DFT results

- Cd2TeSe (space group Pmc2_1, No. 26): PBEsol CdTe–CdSe mixing energy (P63mc endmembers as reference) 9.123 meV atom⁻¹